DFT results

PET-OMat-S (machine-learned potential) run on Cr2IrAu5 [I4/mmm] finished: volume = 16.6 Å³ per atom
r²SCAN run on Ga5P2AsSb2 [R3m] finished: formation energy = -0.32 eV per atom